{"compound": "reaction Co(iPr-amd)* + H* → Co* + HiPr-amd* on Si-terminated CoSi2(111)", "system": "HiPr-amd: N,N'-diisopropylacetamidine, iPr-amd: N,N'-diisopropylacetamidinate", "method": "r2SCAN+rVV10//rev-vdW-DF2", "remark": "this method puts whole depositions too far uphill", "ΔE_rxn (species adsorbed separately) [eV]": 0.39}
{"compound": "reaction Ru(cymene)(chd)* → Ru(cyclo[CH2CHCHCHCHCH])(cymene)* + H* on Ru(0001) precovered with 0.6 cymene per nm²", "system": "1.59 nm² cell, chd: 1,3-cyclohexadiene, cymene: p-cymene", "method": "RPBE//rev-vdW-DF2", "remark": "the top lies below the separated reactants or products", "ΔE_a,app (covered − clean), with gas-phase reference states [eV]": 0.34}